Simulation summary

Q: What does PBEsol ΔSCF on r2SCAN+rVV10 geometries give for a C atom (in C8H20N2Si; bonded to 2 H, N and C; C-N 1.49 Å, C-C 1.52 Å) of reacted SiH2(NEt2)2 (split into C8H21N2Si (on Mo) and H (on Mo)) on clean Mo(110) surface (surface coverage 0.65 nm⁻²) (remark: not checked against measurements; other products may be lower)?
A: The core-level C 1s binding-energy shift (relative to C bonded to 2 H, N and C in gaseous SiH2(NEt2)2, after adding the adsorbate-free surface's work function) is -0.56 eV.

Q: What does HSE06 give for the Ga_{Zr}–Nb_{Zr} pair in monoclinic ZrO2 (space group P2_1/c) (most favourable atomic arrangement for each defect charge) (remark: not checked against measurements)?
A: The change in defect formation energy at -1.5% volumetric strain under hydrostatic deformation, charge state 0 is -117 meV, the change in defect formation energy at +1.5% volumetric strain under hydrostatic deformation, charge state 0 is 114 meV, the formation energy at -2% (001) biaxial strain relative to the unstrained crystal, q = 0 is -475 meV, the formation energy at +2% (001) biaxial strain relative to the unstrained crystal, q = 0 is 347 meV, the formation energy change ΔE_form of the defect in charge state 0 (uniaxial stress ∥ [100], -1% strain) is -48 meV and the formation energy change ΔE_form of the defect in charge state 0 (uniaxial stress ∥ [100], +1% strain) is 52 meV.

Task: estimate the HSE06 ΔSCF on r2SCAN+rVV10 geometries result for an N atom (in C6H19HfN3; bonded to H, 2 C and Hf; donating an H bond to O) of reacted Hf(NMe2)4 (split into C6H19HfN3 (with H from the slab, on Hf and O) and C2H7N (with H from the slab, with no bond to the surface)) on hydroxylated (-111) surface of monoclinic HfO2 (2.3 terminal OH/nm², 2.3 bridging OH/nm², 2.3 H2O/nm²) (surface coverage 0.76 nm⁻²) (remark: not checked against measurements; other products may be lower).
Answer: N 1s XPS chemical shift vs. N bonded to 2 C and one Hf in gaseous tetrakis(dimethylamido)hafnium 1.97 eV

Q: What does r²SCAN give for an O atom (bonded to 3 Ga; 2.98 Å from the defect) at interstitial H (charge -1; as a hydroxyl; nearest metals Ga at 2.2 Å, Ga at 2.4 Å, In at 2.7 Å, In at 3.0 Å and Ga at 3.2 Å) in amorphous In-Ga oxide (In:Ga = 1:5) (remark: such values missed their lab check; a learned potential made the glass; metals trap two of the electrons, and in HSE06 such forms are almost never as stable as charge +1; includes a lasting rearrangement of the glass; the sign means little, as η is near 1)?
A: The C_Q (e²qQ/h) of ¹⁷O is -5.04 MHz and the η (EFG) is 0.96.

Task: estimate the ωB97M-V/SMD//B3LYP-D4 result for the first transition state in the aqueous oxidation of the Si-Si bond of Si(SiH3)2F-SiH3 (a cluster model of silicon) by peracetic acid with HF (3 further explicit waters, etchant at 1 mol/L, its parts already together, multistep oxidation; at this point: Si-O forms and H transfer).
Answer: Wiberg bond index of the Si–Si bond to the leaving group 0.95, IAO charge on the central Si atom 0.54 e, IAO partial charge of the leaving silicon atom 0.38 e and WBI(Si–O, forming) 0.24

Task: estimate the GGA-PBEsol result for Al diffusion along the Σ13 (431)[-111] symmetric tilt grain boundary in fcc Cu (remark: the same calculation in r2SCAN missed its lab check).
Answer: migration energy of the Al–vacancy pair on Cu sites along [-111] 1.35 eV and migration energy of the Al–vacancy pair on Cu sites along [2-57] 1.41 eV

Task: estimate the HSE06 on r2SCAN geometries result for an O atom (bonded to 2 Ga and 2 Zn; 3.30 Å from the defect) at an O vacancy holding one H (charge -1; as H on metal; the missing O was bonded to 1 Ga and 2 Zn; nearest metals Ga at 1.7 Å, Zn at 2.0 Å, Zn at 2.3 Å, Zn at 2.8 Å and Ga at 3.6 Å) in amorphous Ga-Zn-O with Ga:Zn = 1:1 (remark: such values missed their lab check; a learned potential made the glass; it may ionize in a larger cell; metals trap two of the electrons).
Answer: C_Q (e²qQ/h) of ¹⁷O -1.75 MHz

Task: estimate the r2SCAN+rVV10 on rev-vdW-DF2 geometries result for an ordered monolayer of the amine C12H27N (R-NH2 → RNH2*, R = dodecyl) on bare Ta(110) surface (Γ = 4.35 molecules nm⁻², 1/cell) (remark: not checked against measurements).
Answer: SAM formation energy per molecule vs the unfunctionalized surface and gas-phase precursor (negative if exothermic) -1.97 eV and work function of the surface without the monolayer 5.01 eV

Q: What does G0W0@ωB97X-D3(BJ)//ωB97X-D3(BJ) give for gaseous SiH(NH2)3 (name: triaminosilane) (remark: not checked against measurements)?
A: The binding energy of occupied level 10, counted from the highest, with levels of like energy grouped is 26.3 eV and the binding energy of occupied level 11, counted from the highest, with levels of like energy grouped is 27.1 eV.

Q: What does r²SCAN give for a-In-Sn-Zn-O (In:Sn:Zn = 4:1:1) containing an H_i defect (Fermi level at the conduction band edge, relative to ½H2) (remark: a learned potential made the glass; not checked against measurements; some of its traps are shallow in r2SCAN, and may ionise in a larger cell)?
A: The standard deviation of the formation energy over sites, charge state -1 is 0.53 eV.

Q: What does PBEsol on HSE06 geometries give for the Mg_{Ga}–V_{P} pair in GaP (charge +1, spin 1/2, about C3v symmetry, nucleus: P with 4 Ga at 2.36 to 2.37 Å, 5.78 Å from the atom with the most spin, mean of 3 alike) (remark: this charge is never the stable one; the isotropic part lacks core polarization; in a test radical the isotropic part was over 25% off the all-electron value)?
A: The isotropic component of the phosphorus-31 hyperfine tensor is 8.98 MHz and the dipolar ³¹P hyperfine coupling T (A∥ = A_iso + 2T) is 3.37 MHz.

Task: estimate the ωB97M-V/SMD//B3LYP-D4 result for the second intermediate in the aqueous cleavage of the Si-Si bond of SiH2F-SiH3 (a cluster model of silicon) by HF2⁻ with NH4⁺ (3 further explicit waters, etchant at 1 mol/L, its parts already together, associative path; at this point: with the bond broken and a new group on the center).
Answer: IAO charge on the central Si atom 1.48 e and IAO partial charge of the leaving silicon atom -0.29 e

Task: estimate the r2SCAN ΔSCF on r2SCAN+rVV10 geometries result for an O atom (in C3H9O2Si; bonded to C and Si; accepting an H bond from O; one of 2 alike) of the adsorbed product of the step O-H* + SiMe(OMe)3 → O-SiMe(OMe)2* + MeOH on α-cristobalite SiO2(101) surface with 4.9 single silanol groups per nm² (surface coverage 0.61 nm⁻²) (remark: its lab check passed, but had no case like this; the product may have lower forms).
Answer: binding energy E_b of the oxygen 1s level with respect to the vacuum level of the surface without adsorbates (calibrated to one measured line) 538.45 eV, O 1s binding energy shift relative to the substrate peak 0.48 eV, O 1s XPS shift due to initial-state effects, measured from the substrate's own peak 0.40 eV and ΔBE_final(O 1s) vs. substrate peak 0.08 eV

Task: estimate the harmonic transition-state theory on rev-vdW-DF2 result for scission of SiH3CH3* into CH3* and SiH3* on Si-terminated MoSi2 (112) in its tetragonal form, precovered with 12.1 O atoms per nm² (simulation cell of 1.24 nm² in the surface plane) (remark: this method missed its lab check on clean surfaces' barriers; the surface itself rearranges; the layer rearranges into a higher form than its reference, and a lower one may exist; the layer has a lower arrangement that the search missed; may include a further rebuilding of the surface; only an estimate, as no saddle converged).
Answer: log10 of the backward rate constant in site⁻¹ s⁻¹ at 300 °C and unit coverages -4.6

Task: estimate the r²SCAN result for Ti substituting for Ru at the coincidence interface of RuAl(110) with Si-terminated 3C-SiC(111) (one solute atom per 1.64 nm², matched at 13:20 surface cells, rotated by 16.1°, SiC strained by 0.8% and -1.3%) (remark: not checked against measurements; an idealized interface, with no sites tried inside the SiC; the host has moments that may be an artifact).
Answer: free surface segregation energy, bulk RuAl substitutional site → RuAl fracture surface (negative when surface-bound) -0.90 eV

Task: estimate the r2SCAN molecular dynamics result for the recoil ejection of AlCl from the surface of initially bare α-Al2O3(0001), then modified (O replaced by 2 Cl: 5.1 per nm²) (kick along the outward normal to the group fragment of 1 Al and 1 Cl as a whole with ligands that it shared with its neighbours, which has 2 Al-O, 2 Al-Cl and 1 Cl-Al bonds to the surface and whose Al lies 4.32 Å below the highest atom, 1.37 nm² cell at 0 K, one trajectory after a recoil of 9.972 eV, the departing fragment being the kicked atoms with any ligands that hung on them, less any that have broken away) (remark: may be off, as the trajectory didn't conserve energy well).
Answer: magnetic moment within the departing fragment's atomic spheres at 172.34 fs 0.00 Bohr magnetons, magnetic moment within the departing fragment's atomic spheres at 583.57 fs 0.00 Bohr magnetons, magnetic moment within the departing fragment's atomic spheres at 643.56 fs 0.00 Bohr magnetons and magnetic moment within the departing fragment's atomic spheres at 709.56 fs 0.00 Bohr magnetons